First-principles data

At the RPBE on rescaled rev-vdW-DF2 geometries level, S out-diffusion at Al-terminated Al<sub>3</sub>Ta(110) (S at 1.4 atoms/nm², initial state the most stable site 2.15–5 Å beneath the surface, final state the most stable surface site) (remark: not checked against measurements; metastable, as a structure with a displaced host atom lies over 1 eV lower; the saddle leads to a state with a displaced host atom; not the effective barrier, as the route passes a lower minimum that would trap the atom) shows an energy of the saddle point relative to the starting site (without zero-point energy) of 0.68 eV.

According to rev-vdW-DF2, Cl out-diffusion at Si-terminated NbSi<sub>2</sub>(10-12) (chlorine at 1.0 atoms per nm², moving from its lowest energy minimum at depths of 2.15 to 4.3 Å to its lowest at depths up to 2.15 Å) (remark: not checked against measurements; metastable, as a structure with a displaced host atom lies over 1 eV lower; the saddle leads to a state with a displaced host atom; not the effective barrier, as the route passes a lower minimum that would trap the atom) has an energy of the saddle point relative to the starting site (without zero-point energy) of 0.50 eV.

According to BEEF-vdW on rescaled rev-vdW-DF2 geometries, near-surface diffusion of atomic F into the W(110) slab (1.8 F atoms/nm², from the lowest-energy site within 2.15 Å below the surface to the lowest-energy site at a depth of 2.15–4.3 Å) (remark: not checked against measurements; not the effective barrier, as the route passes a lower minimum that would trap the atom) has an energy of the saddle point relative to the starting site (without zero-point energy) of 1.52 eV.

At the RPBE on rescaled rev-vdW-DF2 geometries level, O out-diffusion at the Co/Si-terminated CoSi(100) surface (4 O adatoms per cell (5.1 per nm²), the least tightly bound one going from its lowest-energy absorbed state 2.15–4.3 Å deep to the lowest-energy one up to 2.15 Å deep, the rest staying on the surface) (remark: not checked against measurements; magnetic, but relaxed without spin; not the effective barrier, as the route passes a lower minimum that would trap the atom) shows an energy of the saddle point relative to the starting site (without zero-point energy) of 0.82 eV.

According to rev-vdW-DF2, near-surface diffusion of atomic F into the Ru(10-11) slab (1.5 F atoms/nm², from the lowest-energy site within 2.15 Å below the surface to the lowest-energy site at a depth of 2.15–4.3 Å) (remark: not checked against measurements; the saddle leads to a state with a displaced host atom; not the effective barrier, as the route passes a lower minimum that would trap the atom) has an energy of the saddle point relative to the starting site (without zero-point energy) of 0.24 eV.

At the rev-vdW-DF2 level, P out-diffusion at the Ni/Si-terminated NiSi(111) surface (in the b < a < c setting, P surface density 1.3 atoms/nm², from the most stable site in the top 2.15 Å to the most stable adsorbed site) (remark: not checked against measurements; metastable, as a structure with a displaced host atom lies over 1 eV lower; the saddle leads to a state with a displaced host atom; not the effective barrier, as the route passes a lower minimum that would trap the atom) shows an energy of the saddle point relative to the starting site (without zero-point energy) of 0.03 eV.

At the rev-vdW-DF2 level, inward diffusion of O at the Si-terminated NiSi2(111) surface (the most weakly bound atom of an adsorbed layer of 5.9 O atoms/nm² (3 per cell), with the others left on the surface, from its most stable site on the surface to that up to 2.58 Å deep) (remark: not checked against measurements; the layer reconstructs the surface, and other reconstructions may be lower; metastable, as a structure with a displaced host atom lies lower; the saddle leads to a state with a displaced host atom; not the effective barrier, as the route passes a lower minimum that would trap the atom) shows an energy of the saddle point relative to the starting site (without zero-point energy) of 1.11 eV.

According to BEEF-vdW on rescaled rev-vdW-DF2 geometries, inward diffusion of Si at the Al-terminated γ-TiAl(110) surface (indices of the four-atom cell, 1.5 Si atoms/nm², from its most stable site up to 2.15 Å deep to that 2.15 to 5 Å deep) (remark: not checked against measurements; a whole plane shifted sideways, so it may depend on the slab's size; metastable, as a structure with a displaced host atom lies over 1 eV lower; the saddle leads to a state with a displaced host atom; not the effective barrier, as the route passes a lower minimum that would trap the atom) has an energy of the saddle point relative to the starting site (without zero-point energy) of 1.02 eV.

At the rev-vdW-DF2 level, inward diffusion of O on ferromagnetic Ni (111) (initial state: most stable subsurface site down to 2.15 Å, final state: most stable site 2.15–4.3 Å deep, moving atom: the most weakly adsorbed of 2 O per cell (4.2 nm⁻²), others remain adsorbed) (remark: not checked against measurements; not the effective barrier, as the route passes a lower minimum that would trap the atom) shows an energy of the saddle point relative to the starting site (without zero-point energy) of 1.33 eV.

According to BEEF-vdW on rescaled rev-vdW-DF2 geometries, outward F diffusion at Ir(111) (the most weakly bound atom of an adsorbed layer of 5.2 F atoms/nm² (3 per cell), with the others left on the surface, from its most stable site 2.15 to 4.3 Å deep to that on the surface) (remark: not checked against measurements; metastable, as a structure with a displaced host atom lies over 1 eV lower; the saddle leads to a state with a displaced host atom; the saddle leads to a state with another adatom moved; not the effective barrier, as the route passes a lower minimum that would trap the atom) has an energy of the saddle point relative to the starting site (without zero-point energy) of -0.01 eV.

According to rev-vdW-DF2, migration of the O atom deeper into ScSi at its Sc-terminated (010) surface (axes c < a < b, weakest-bound atom of a 10.3 O atoms/nm² adlayer (6 per cell), others kept on the surface, from its most stable surface site to its most stable site within 2.15 Å below the surface) (remark: not checked against measurements; metastable, as a structure with a displaced host atom lies lower; a lower minimum on the outer side makes the barrier from there higher; the saddle leads to a state with another adatom moved; not the effective barrier, as the route passes a lower minimum that would trap the atom) has an energy of the saddle point relative to the starting site (without zero-point energy) of 0.61 eV.

According to r2SCAN+rVV10 on rescaled rev-vdW-DF2 geometries, O out-diffusion at the Co/Si-terminated CoSi<sub>2</sub>(110) surface (oxygen at 1.2 atoms per nm², moving from its lowest energy minimum at depths of 2.15 to 4.3 Å to its lowest at depths up to 2.15 Å) (remark: not checked against measurements; not the effective barrier, as the route passes a lower minimum that would trap the atom) has an energy of the saddle point relative to the starting site (without zero-point energy) of 0.81 eV.

According to r2SCAN+rVV10 on rescaled rev-vdW-DF2 geometries, migration of the P atom deeper into Al<sub>3</sub>Ti at its Al-terminated (110) surface (1.4 P atoms/nm², from the lowest-energy site within 2.15 Å below the surface to the lowest-energy site at a depth of 2.15–5 Å) (remark: not checked against measurements; a host atom moved far off its site; metastable, as a structure with a displaced host atom lies over 1 eV lower; the saddle leads to a state with a displaced host atom; not the effective barrier, as the route passes a lower minimum that would trap the atom) has an energy of the saddle point relative to the starting site (without zero-point energy) of 0.72 eV.

According to rev-vdW-DF2, near-surface diffusion of atomic H into the Mo(110) slab (initial state: most stable subsurface site down to 2.15 Å, final state: most stable site 2.15–4.3 Å deep, moving atom: the most weakly adsorbed of 6 H per cell (10.7 nm⁻²), others remain adsorbed) (remark: not checked against measurements; not the effective barrier, as the route passes a lower minimum that would trap the atom) has an energy of the saddle point relative to the starting site (without zero-point energy) of 0.51 eV.

At the rev-vdW-DF2 level, outward diffusion of Cl at the Ni-terminated δ-Ni2Si(100) surface (axes b < a < c, 1.9 Cl atoms/nm², from its most stable site 2.15 to 4.3 Å deep to that on the surface) (remark: not checked against measurements; a whole plane shifted sideways, so it may depend on the slab's size; metastable, as a structure with a displaced host atom lies over 1 eV lower; the saddle leads to a state with a displaced host atom; not the effective barrier, as the route passes a lower minimum that would trap the atom) shows an energy of the saddle point relative to the starting site (without zero-point energy) of 0.01 eV.

According to r2SCAN+rVV10 on rescaled rev-vdW-DF2 geometries, fluorine in-diffusion at the stepped Rh(211) surface (initial state: most stable subsurface site down to 2.15 Å, final state: most stable site 2.15–4.3 Å deep, moving atom: the most weakly adsorbed of 4 F per cell (5.6 nm⁻²), others remain adsorbed) (remark: not checked against measurements; the slab may have a lower magnetic state; metastable, as a structure with a displaced host atom lies lower; the saddle leads to a state with a displaced host atom; not the effective barrier, as the route passes a lower minimum that would trap the atom) has an energy of the saddle point relative to the starting site (without zero-point energy) of 0.68 eV.

According to r2SCAN+rVV10 on rescaled rev-vdW-DF2 geometries, outward diffusion of N at the Si-terminated hexagonal MoSi2(10-11) surface (the most weakly bound atom of an adsorbed layer of 5.6 N atoms/nm² (4 per cell), with the others left on the surface, from its most stable site up to 2.15 Å deep to that on the surface) (remark: not checked against measurements; the layer reconstructs the surface, and other reconstructions may be lower; metastable, as a structure with another adatom moved lies lower; a whole plane shifted sideways, so it may depend on the slab's size; a lower route may have been missed; the saddle leads to a state with another adatom moved; not the effective barrier, as the route passes a lower minimum that would trap the atom) has an energy of the saddle point relative to the starting site (without zero-point energy) of 0.69 eV.

According to BEEF-vdW on rescaled rev-vdW-DF2 geometries, migration of the F atom deeper into ZrSi<sub>2</sub> at its Si-terminated (021) surface (axes c < a < b, the most weakly bound atom of an adsorbed layer of 4.9 F atoms/nm² (3 per cell), with the others left on the surface, from its most stable site up to 2.58 Å deep to that 2.58 to 5.16 Å deep) (remark: not checked against measurements; metastable, as a structure with another adatom moved lies lower; the saddle leads to a state with another adatom moved; not the effective barrier, as the route passes a lower minimum that would trap the atom) has an energy of the saddle point relative to the starting site (without zero-point energy) of 0.43 eV.

According to rev-vdW-DF2, O out-diffusion at Si-terminated Mo<sub>3</sub>Si(110) (oxygen at 1.5 atoms per nm², moving from its lowest energy minimum at depths of 2.15 to 4.3 Å to its lowest at depths up to 2.15 Å) (remark: not checked against measurements; not the effective barrier, as the route passes a lower minimum that would trap the atom) has an energy of the saddle point relative to the starting site (without zero-point energy) of 0.51 eV.

According to rev-vdW-DF2, H out-diffusion at Si-terminated TaSi<sub>2</sub>(10-12) (hydrogen at 1.0 atoms per nm², moving from its lowest energy minimum at depths of 2.15 to 4.3 Å to its lowest at depths up to 2.15 Å) (remark: not checked against measurements; not the effective barrier, as the route passes a lower minimum that would trap the atom) has an energy of the saddle point relative to the starting site (without zero-point energy) of 0.39 eV.